Calculated properties

| Formula | Space group | Functional | Mean separation ⟨d⟩ between bismuth and its 6 closest neighbors [Å] | Mean separation ⟨d⟩ between antimony and its 6 closest neighbors [Å] |
|---|---|---|---|---|
| In3Bi2SbS6 | #8 | r2SCAN+rVV10 | 2.838 | 2.883 |